compound  case  method  remark  result
gaseous Si(OMe)3  name: trimethoxosilicon  r2SCAN-D4//ωB97X-D3(BJ)  not checked against measurements  VIE 7.60 eV; first adiabatic ionization energy 6.22 eV; EA_v 0.36 eV; EA_ad 1.22 eV; E(neutral) − E(anion) at the anion's equilibrium geometry 2.07 eV
gaseous Mo(NH3)  name: amminemolybdenum  r2SCAN-D4//ωB97X-D3(BJ)  not checked against measurements; a ground state's spin is unsure  VIE 5.78 eV; first adiabatic ionization energy 5.53 eV; EA_v 0.22 eV
gaseous SiMe3(NHMe)  name: trimethyl(methylamino)silane  PBE0-D3(BJ)//ωB97X-D3(BJ)  not checked against measurements  VIE 8.31 eV; first adiabatic ionization energy 7.84 eV
gaseous Ir(O2CH)3  name: tris(formato)iridium  ωB97M-V//ωB97X-D3(BJ)  not checked against measurements  VIE 8.99 eV; first adiabatic ionization energy 8.84 eV; EA_ad 1.89 eV; E(neutral) − E(anion) at the anion's equilibrium geometry 3.53 eV
gaseous MoOCl(NEtMe)  name: chloro(ethylmethylamido)oxomolybdenum  B2GP-PLYP-D3(BJ)//ωB97X-D3(BJ)  not checked against measurements; a ground state's spin is unsure  VIE 7.92 eV; EA_v 1.09 eV; EA_ad 1.25 eV
gaseous InMe(NHMe)  name: methyl(methylamido)indium  ωB97M-V//ωB97X-D3(BJ)  not checked against measurements  VIE 7.27 eV; first adiabatic ionization energy 6.13 eV; EA_v 1.06 eV; EA_ad 1.53 eV; E(neutral) − E(anion) at the anion's equilibrium geometry 1.77 eV
gaseous RhCp(NCMe)  name: (acetonitrile)(cyclopentadienyl)rhodium  PBE0-D3(BJ)//ωB97X-D3(BJ)  not checked against measurements  VIE 5.86 eV; first adiabatic ionization energy 5.58 eV; EA_ad 0.47 eV; E(neutral) − E(anion) at the anion's equilibrium geometry 1.26 eV
gaseous GeCl3(NHtBu)  name: (tert-butylamino)trichlorogermane  PBE0-D3(BJ)//ωB97X-D3(BJ)  not checked against measurements  VIE 9.22 eV; EA_ad 1.41 eV; E(neutral) − E(anion) at the anion's equilibrium geometry 3.07 eV
gaseous OsOF2  name: difluorooxoosmium  CCSD(T)//ωB97X-D3(BJ)  not checked against measurements  VIE 10.04 eV; first adiabatic ionization energy 9.90 eV; EA_v 1.57 eV; EA_ad 2.32 eV; E(neutral) − E(anion) at the anion's equilibrium geometry 3.00 eV
gaseous Te(NMe2)(OH)  name: (dimethylamido)(hydroxo)tellurium  r2SCAN-D4//ωB97X-D3(BJ)  not checked against measurements  VIE 7.98 eV; first adiabatic ionization energy 7.28 eV; EA_ad 0.87 eV; E(neutral) − E(anion) at the anion's equilibrium geometry 1.90 eV
gaseous Mg(NH2)(NEtMe)  name: amido(ethylmethylamido)magnesium  r2SCAN-D4//ωB97X-D3(BJ)  not checked against measurements  VIE 7.05 eV; first adiabatic ionization energy 6.84 eV; EA_ad 0.40 eV; E(neutral) − E(anion) at the anion's equilibrium geometry 1.00 eV
gaseous AlMe(hfac)  name: (hexafluoroacetylacetonato)(methyl)aluminium  r2SCAN-D4//ωB97X-D3(BJ)  not checked against measurements  VIE 7.37 eV; first adiabatic ionization energy 7.02 eV; EA_v 0.75 eV
gaseous WCl4(NH2)  name: amidotetrachlorotungsten  ωB97M-V//ωB97X-D3(BJ)  not checked against measurements  VIE 8.73 eV; first adiabatic ionization energy 8.53 eV; EA_v 2.85 eV; EA_ad 3.13 eV; E(neutral) − E(anion) at the anion's equilibrium geometry 3.36 eV
gaseous LaCl2(OiPr)  name: dichloro(isopropoxo)lanthanum  ωB97M-V//ωB97X-D3(BJ)  not checked against measurements  VIE 9.96 eV; first adiabatic ionization energy 9.10 eV; EA_v 0.83 eV; EA_ad 0.92 eV; E(neutral) − E(anion) at the anion's equilibrium geometry 1.07 eV
gaseous GeH(NMe2)  name: (dimethylamido)hydridogermanium  ωB97M-V//ωB97X-D3(BJ)  not checked against measurements  VIE 8.70 eV; first adiabatic ionization energy 8.33 eV; EA_ad 0.22 eV; E(neutral) − E(anion) at the anion's equilibrium geometry 0.47 eV
gaseous PH2(NHMe)  name: (methylamino)phosphine  PBE0-D3(BJ)//ωB97X-D3(BJ)  not checked against measurements  VIE 9.21 eV; first adiabatic ionization energy 8.05 eV
gaseous BMeF  name: fluoro(methyl)boron  CCSD(T)//ωB97X-D3(BJ)  not checked against measurements  VIE 8.38 eV; EA_v 0.22 eV; EA_ad 0.42 eV; E(neutral) − E(anion) at the anion's equilibrium geometry 0.68 eV
gaseous AlMe3(PH3)  name: trimethyl(phosphine)aluminium  B2GP-PLYP-D3(BJ)//ωB97X-D3(BJ)  not checked against measurements  VIE 9.13 eV; first adiabatic ionization energy 8.10 eV
gaseous InCl(OEt)  name: chloro(ethoxo)indium  ωB97M-V//ωB97X-D3(BJ)  not checked against measurements  VIE 8.57 eV; EA_v 2.32 eV; EA_ad 3.00 eV; E(neutral) − E(anion) at the anion's equilibrium geometry 3.44 eV
gaseous SnF4  name: tin tetrafluoride  B2GP-PLYP-D3(BJ)//ωB97X-D3(BJ)  not checked against measurements  VIE 15.54 eV; first adiabatic ionization energy 14.24 eV; EA_v 1.54 eV; EA_ad 2.46 eV; E(neutral) − E(anion) at the anion's equilibrium geometry 3.99 eV
gaseous ZnEt(NiPr2)  name: (diisopropylamido)(ethyl)zinc  B2GP-PLYP-D3(BJ)//ωB97X-D3(BJ)  not checked against measurements  VIE 7.24 eV; first adiabatic ionization energy 6.98 eV
gaseous CHClI  name: chloroiodomethyl radical  ωB97M-V//ωB97X-D3(BJ)  not checked against measurements  VIE 8.13 eV; EA_v 0.68 eV; EA_ad 1.66 eV; E(neutral) − E(anion) at the anion's equilibrium geometry 2.68 eV
gaseous Pt(MeCp)  name: (methylcyclopentadienyl)platinum  ωB97M-V//ωB97X-D3(BJ)  not checked against measurements  VIE 7.03 eV; EA_v 1.19 eV; AEA with rearrangement upon electron attachment 1.44 eV
gaseous Pd(OAc)2  name: bis(acetato)palladium  PBE0-D3(BJ)//ωB97X-D3(BJ)  not checked against measurements  VIE 9.31 eV; first adiabatic ionization energy 9.20 eV; EA_v 0.79 eV; EA_ad 1.97 eV; E(neutral) − E(anion) at the anion's equilibrium geometry 3.16 eV
gaseous SF5Br  name: bromopentafluorosulfur  B2GP-PLYP-D3(BJ)//ωB97X-D3(BJ)  not checked against measurements  VIE 11.65 eV; EA_v 1.28 eV; EA_ad 2.95 eV; E(neutral) − E(anion) at the anion's equilibrium geometry 4.30 eV
gaseous SiBr2  name: dibromosilylene  CCSD(T)//ωB97X-D3(BJ)  -  VIE 9.67 eV; first adiabatic ionization energy 9.26 eV
gaseous Fe(C4H6)(CO)3  name: (butadiene)tricarbonyliron  B2GP-PLYP-D3(BJ)//ωB97X-D3(BJ)  not checked against measurements  VIE 8.83 eV; first adiabatic ionization energy 8.40 eV
gaseous ReO2H  name: hydridodioxorhenium  B2GP-PLYP-D3(BJ)//ωB97X-D3(BJ)  not checked against measurements; the double hybrid and the other functionals disagree; a ground state's spin is unsure; spin-contaminated  VIE 11.22 eV
gaseous C4H2  name: butadiyne  CCSD(T)//ωB97X-D3(BJ)  -  VIE 10.36 eV; first adiabatic ionization energy 10.15 eV
gaseous ZrOCl2  name: dichlorooxozirconium  PBE0-D3(BJ)//ωB97X-D3(BJ)  not checked against measurements  VIE 11.04 eV; first adiabatic ionization energy 10.43 eV; EA_v 1.91 eV; EA_ad 2.05 eV; E(neutral) − E(anion) at the anion's equilibrium geometry 2.20 eV
gaseous COS  name: carbonyl sulfide  PBE0-D3(BJ)//ωB97X-D3(BJ)  -  VIE 11.25 eV; first adiabatic ionization energy 11.14 eV
gaseous SO2I2  name: diiododioxosulfur  r2SCAN-D4//ωB97X-D3(BJ)  not checked against measurements  VIE 9.66 eV; adiabatic IP (cation fragments into a weakly bound complex) 8.18 eV; EA_v 2.29 eV; EA_ad 3.60 eV; E(neutral) − E(anion) at the anion's equilibrium geometry 3.91 eV